formula; system; functional; remark; result
CoAl film grown by thermal ALD from successive Co(CO)₃(NO), AlCl₃ and H₂ exposures, in that order, on Al/Co-terminated CoAl(110); doses: 10 Pa for 2 s then 100 Pa for 10 s then 100 Pa for 10 s, with 5 s purges; a mean-field microkinetic model on r2SCAN+rVV10//rev-vdW-DF2 (worse than guessing on published processes); "this model missed its lab check; growth from the precursor alone may be false; the model has no sink for the precursor's carbon, so any that stays limits growth; saturation is unsure, as dense layers rebuild the surface; the slab's lower magnetic state isn't used; self-limited growth, off the film's composition, with solid Al2O3 favoured"; "net Al atom uptake per ALD cycle at 400 °C 0.0081 atoms/nm²; net Co atom uptake per ALD cycle at 400 °C 1.1 atoms/nm²"
thermal ALD of RuAl on Al-terminated RuAl(100) from RuCl4, then Al(CH3)3; doses: 10 Pa for 2 s then 100 Pa for 10 s, with 5 s purges; a mean-field microkinetic model on rev-vdW-DF2 (worse than guessing on published processes); "this model missed its lab check; growth from the precursor alone may be false; saturation is unsure, as dense layers rebuild the surface; self-limited growth, off the film's composition"; "net Al atom uptake per ALD cycle at 200 °C 0.00 atoms/nm²; net Ru atom uptake per ALD cycle at 200 °C 3.5 atoms/nm²"
thermal ALD of Al3Ti on Al-terminated Al3Ti(110) from Ti(CH3)2Cp2, then AlH(CH3)2; doses: 10 Pa for 2 s then 100 Pa for 10 s, with 5 s purges; a mean-field microkinetic model on rev-vdW-DF2 (worse than guessing on published processes); "this model missed its lab check; the model has no sink for the precursor's carbon, so any that stays limits growth; the cycles deposit an excess of the co-reactant's metal, with solid C favoured; the co-reactant alone keeps depositing its own metal"; "net Al atom uptake per ALD cycle at 400 °C 1100 atoms/nm²; net Ti atom uptake per ALD cycle at 400 °C 0.00 atoms/nm²"
thermal ALD of RhAl on Al/Rh-terminated RhAl(110) from Rh(C2H4)2Cp, then AlH(CH3)2; doses: 10 Pa for 2 s then 100 Pa for 10 s, with 5 s purges; a mean-field microkinetic model on optB88-vdW//rev-vdW-DF2 (worse than guessing on published processes); "this model missed its lab check; the model has no sink for the precursor's carbon, so any that stays limits growth; the cycles deposit an excess of the co-reactant's metal, with solid C favoured; the co-reactant alone keeps depositing its own metal"; "net Al atom uptake per ALD cycle at 300 °C 17 atoms/nm²; net Rh atom uptake per ALD cycle at 300 °C 0.00 atoms/nm²; net Al atom uptake per ALD cycle at 400 °C 730 atoms/nm²; net Rh atom uptake per ALD cycle at 400 °C 0.00 atoms/nm²"